DFT results

Q: What does PBEsol give for a (010)-oriented Al2 Ga1 Sb3 surface in No. 44 (film thickness 13.0 Å)?
A: The surface energy is 0.66 J/m2.